Computed values

Q: What does a search for surface states (r²SCAN) give for Mg<sub>4</sub>InPTe<sub>4</sub> (space group #44)?
A: The theoretical band gap narrowing due to unoccupied surface states is 0.00 eV, the theoretical energy by which filled surface states extend into the bandgap is 0.00 eV and the theoretical total extent of surface states into the band gap is 0.00 eV.

Q: What does a search for surface states (r²SCAN) give for AgGaSi3H2Cl3 (space group P-1)?
A: The theoretical band gap narrowing due to unoccupied surface states is 0.00 eV, the theoretical energy by which filled surface states extend into the bandgap is 0.00 eV and the theoretical total extent of surface states into the band gap is 0.00 eV.